First-principles data

RPBE predicts that BH3 adsorbed on Ru(0001), with a quarter layer of O in hcp hollows (2×2) (coverage 0.99 per nm², intact) (remark: at best metastable, as a reacted form is lower in r2SCAN+rVV10) has a shortest bond from adsorbate B to surface Ru of 2.19 Å.